Calculated properties

## pristine monoclinic HfO$_2$(001), surface Hf atom (bonded to 6 O, and to O of the adsorbate; 1.2 Å below the adsorbate-free surface's top heavy atom) beside intact adsorbed CoCp(CO)2, θ = 0.95 nm⁻²
r²SCAN on r²SCAN+rVV10 geometries results
remark: the surface is metastable, as it has a lower form; a bond of the surface opens
Bader effective charge of hafnium in the ground state: 2.58 e